{"compound": "cubic W", "space_group": "Im-3m, no. 229", "system": "foreign Mo atom on the (110) crystal face, Mo atom adsorbed at the step, Mo–Mo spacing 8.2 Å along it, steps running along [1-11] between 11.6 Å terraces on non-reconstructed vicinal (5 4 -1)", "method": "PBEsol", "magnetic moment of Mo [μB]": 0.0}